Simulation summary

[PBEsol+DMFT] Sr2Ca2NiCo3 [Pmm2], 1 + 1 superlattice: largest lasting magnetic moment of any d shell in the paramagnetic regime = 0.816 μB, highest instantaneous on-site magnetic moment of the d electrons = 1.484 μB, mass enhancement m*/m = 2.372
[PBEsol+DMFT] tetragonal Mn2B [I4/mcm]: largest lasting magnetic moment of any d shell in the paramagnetic regime = 0.363 μB, highest instantaneous on-site magnetic moment of the d electrons = 1.973 μB, mass enhancement m*/m = 1.465
[PBEsol+DMFT] trigonal CrMoP2 [P-3m1], 1:1 superlattice: largest lasting magnetic moment of any d shell in the paramagnetic regime = 0.398 μB, highest instantaneous on-site magnetic moment of the d electrons = 1.968 μB, mass enhancement m*/m = 1.317
[PBEsol+DMFT] Cr3Si-type Nb3Sb: largest lasting magnetic moment of any d shell in the paramagnetic regime = 0.049 μB, highest instantaneous on-site magnetic moment of the d electrons = 1.738 μB, mass enhancement m*/m = 1.109